Computed values

[B2GP-PLYP-D3(BJ)//ωB97X-D3(BJ)] the gas-phase dissociative ionization e⁻ + W(CO)2(N2) → W(CO)(N2)⁺ + CO + 2 e⁻ (remark: not checked against measurements): thermochemical threshold Eth(0 K) = 9.82 eV
[B2GP-PLYP-D3(BJ)//ωB97X-D3(BJ)] the gas-phase dissociative ionization e⁻ + GeMe3(CH2Ph) → GeMe2(CH2Ph)⁺ + CH3 + 2 e⁻ (remark: not checked against measurements): thermochemical threshold Eth(0 K) = 9.32 eV
[B2GP-PLYP-D3(BJ)//ωB97X-D3(BJ)] gas-phase dissociative ionization e⁻ + Si(nPr)Cl → Si(nPr)⁺ + Cl + 2 e⁻ (remark: not checked against measurements): thermochemical threshold Eth(0 K) = 11.13 eV
[B2GP-PLYP-D3(BJ)//ωB97X-D3(BJ)] gas-phase EI fragmentation pathway IrCl3(NH2) + e⁻ → IrCl2(NH2) + Cl⁺ + 2e⁻ (remark: not checked against measurements; spin-contaminated): thermochemical threshold Eth(0 K) = 15.04 eV
[PBE0-D3(BJ)//ωB97X-D3(BJ)] dissociation of an isolated RhI(CO)2 molecule into Rh(CO)2 and I⁻ upon capture of a free electron (remark: not checked against measurements): thermochemical threshold Eth(0 K) = -0.30 eV
[r2SCAN-D4//ωB97X-D3(BJ)] gas-phase dissociative ionization e⁻ + TaCl4(NMe2) → TaCl3(NMe2) + Cl⁺ + 2 e⁻ (remark: not checked against measurements): thermochemical threshold Eth(0 K) = 16.93 eV
[PBE0-D3(BJ)//ωB97X-D3(BJ)] dissociative electron ionisation of an isolated Mo(C4H6)(CO)4 molecule into Mo(C4H6)(CO)3⁺, neutral CO and 2 outgoing electrons, ligand: butadiene (remark: not checked against measurements): thermochemical threshold Eth(0 K) = 8.90 eV
[CCSD(T)//ωB97X-D3(BJ)] gas-phase dissociative electron attachment e⁻ + Sb(vinyl)2 → Sb(vinyl) + C2H3⁻ (remark: not checked against measurements): thermochemical threshold Eth(0 K) = 1.99 eV
[PBE0-D3(BJ)//ωB97X-D3(BJ)] reaction AlH(OH)2(g) + e⁻ → Al(OH)2⁺(g) + H⁻(g) + e⁻ (remark: not checked against measurements; a structure keeps a stray imaginary mode): thermochemical threshold Eth(0 K) = 10.24 eV
[r2SCAN-D4//ωB97X-D3(BJ)] reaction InH2I(g) + e⁻ → InHI⁺(g) + H⁻(g) + e⁻ (remark: not checked against measurements): thermochemical threshold Eth(0 K) = 9.23 eV
[B2GP-PLYP-D3(BJ)//ωB97X-D3(BJ)] F⁺ + Au + 2e⁻ channel in the electron ionization of gas-phase AuF (remark: not checked against measurements): thermochemical threshold Eth(0 K) = 20.28 eV
[r2SCAN-D4//ωB97X-D3(BJ)] the gas-phase dissociative ionization e⁻ + Rh(C5Me5)(CO)2 → Rh(C5Me5)(CO) + CO⁺ + 2 e⁻ (remark: not checked against measurements; a ground state's spin is unsure): thermochemical threshold Eth(0 K) = 16.39 eV
[r2SCAN-D4//ωB97X-D3(BJ)] the gas-phase dissociative ionization e⁻ + RuCpCl(CO) → RuCp(CO)⁺ + Cl + 2 e⁻ (remark: not checked against measurements): thermochemical threshold Eth(0 K) = 10.73 eV
[ωB97M-V//ωB97X-D3(BJ)] gas-phase electron-impact dissociative ionization e + InCl3(OH2) → InCl2(OH2)⁺ + Cl + 2e (remark: not checked against measurements): thermochemical threshold Eth(0 K) = 11.10 eV
[ωB97M-V//ωB97X-D3(BJ)] dissociation of an isolated SiHFCl2 molecule into SiHCl2 and F⁻ upon capture of a free electron (remark: not checked against measurements): thermochemical threshold Eth(0 K) = 3.33 eV
[r2SCAN-D4//ωB97X-D3(BJ)] gas-phase dissociative ionization e⁻ + triaz → (CH3)2CHNN⁺ (as loosely held pieces) + NiPr + 2 e⁻, parent molecule: the neutral radical of the 1,3-diisopropyltriazenido ligand (remark: not checked against measurements): thermochemical threshold Eth(0 K) = 8.42 eV
[B2GP-PLYP-D3(BJ)//ωB97X-D3(BJ)] gas-phase EI fragmentation pathway Si(O)H(OH) + e⁻ → SiO(OH) + H⁺ + 2e⁻ (remark: not checked against measurements): thermochemical threshold Eth(0 K) = 17.25 eV
[CCSD(T)//ωB97X-D3(BJ)] reaction SeOF(g) + e⁻ → SeO⁺(g) + F⁻(g) + e⁻ (remark: not checked against measurements): thermochemical threshold Eth(0 K) = 9.93 eV
[PBE0-D3(BJ)//ωB97X-D3(BJ)] gas-phase ion-pair formation e⁻ + SnH3(OiPr) → SnH2(OiPr)⁺ + H⁻ + e⁻ (remark: not checked against measurements): thermochemical threshold Eth(0 K) = 9.54 eV
[ωB97M-V//ωB97X-D3(BJ)] polar dissociation of an isolated CoCl2(AsH3) molecule to CoCl2⁻ and AsH3⁺ by electron impact (remark: not checked against measurements): thermochemical threshold Eth(0 K) = 7.68 eV
[B2GP-PLYP-D3(BJ)//ωB97X-D3(BJ)] H-loss channel forming WH4⁻ in DEA to gaseous WH5 (remark: not checked against measurements): thermochemical threshold Eth(0 K) = 1.41 eV
[r2SCAN-D4//ωB97X-D3(BJ)] gas-phase dissociative electron attachment e⁻ + n-C5H12 → CH3CHCH2CH2CH3 + H⁻, parent molecule: pentane (remark: not checked against measurements): thermochemical threshold Eth(0 K) = 3.24 eV
[ωB97M-V//ωB97X-D3(BJ)] reaction GeCl2I(g) + e⁻ → GeCl2⁺(g) + I⁻(g) + e⁻ (remark: not checked against measurements): thermochemical threshold Eth(0 K) = 7.85 eV
[ωB97M-V//ωB97X-D3(BJ)] gas-phase ion-pair formation e⁻ + Hmmp → CH3OCH2C(CH3)OH⁺ + CH3⁻ + e⁻, parent molecule: 1-methoxy-2-methyl-2-propanol (remark: not checked against measurements): thermochemical threshold Eth(0 K) = 9.42 eV